| Crystal | Space group | Theory | Mass per unit volume [g/cc] | ΔE vs. competing phases [meV per atom] | Cohesive energy Ec [eV per atom] |
|---|---|---|---|---|---|
| KAuSe2 | Pmmm | DFT-r2SCAN | 5.44 | 50 | 2.99 |